Computed values

[G0W0@ωB97X-D3(BJ)//ωB97X-D3(BJ)] gaseous Ge(dmamp)2, name: bis(1-dimethylamino-2-methyl-2-propoxo)germanium (remark: not checked against measurements): EB of occupied level 24 (numbered from the HOMO, degenerate levels grouped) = 22.0 eV, EB of occupied level 25 (numbered from the HOMO, degenerate levels grouped) = 22.6 eV, EB of occupied level 26 (numbered from the HOMO, degenerate levels grouped) = 23.1 eV, EB of occupied level 27 (numbered from the HOMO, degenerate levels grouped) = 24.2 eV, EB of occupied level 28 (numbered from the HOMO, degenerate levels grouped) = 28.4 eV, EB of occupied level 29 (numbered from the HOMO, degenerate levels grouped) = 29.4 eV